Calculated properties

Crystal	Symmetry	System	Theory	Remark	Magnetic moment [Bohr magnetons per atom]
TlCoCl3	P63/mmc	↑↓↑↓ spin order	DFT (LDA)	-	0.00
Fe2AsTe	P63/mmc	-	PBEsol+SOC	-	0.51
CsUF6	R-3	-	optPBE-vdW	-	0.12
half-Heusler ErPdBi	-	-	DFT-PBEsol	-	0.89
MoAsO5	C2/c	at 4 GPa	hybrid DFT (HSE06)	-	0.14
MnNi5Ga4	P4/mmm	at 20 GPa	SOGGA	-	0.39
Nb2MnRu3	P4/mmm	-	DFT-PBEsol	not the ground state	0.71
MnCr2SiSe6	R3	-	TM	-	1.10
FeNiAs	P-62m	-	TM	-	0.63
Cs2RuF6	P-3m1	-	BLYP	-	0.22
Sc2CrCu9	P4/mmm	-	DFT (r2SCAN)	-	0.38
TiCuAgF8	P3m1	at 4 GPa	DFT-PBEsol	doubtful	0.03